Calculated properties

Calculations on Ag4 Ge3 Sn1 Sr2 [P-4m2] with DFT (r2SCAN) yield a total DOS at the Fermi energy calculated with SOC of 0.38 per eV per atom.
With DFT (r2SCAN), we obtain for Rh2IrAl [I4/mmm] a total DOS at the Fermi energy calculated with SOC of 0.42 per eV per atom and an E_coh with spin-orbit coupling of 5.63 eV per atom.
Calculations on Cr1 Fe1 Ir2 [Pmmm] with DFT (r2SCAN) yield a total DOS at the Fermi energy calculated with SOC of 0.47 per eV per atom and an E_coh with spin-orbit coupling of 5.45 eV per atom.
Calculations on Cu1 Hf1 In1 [P63mc] with DFT (r2SCAN) yield a total DOS at the Fermi energy calculated with SOC of 0.22 per eV per atom.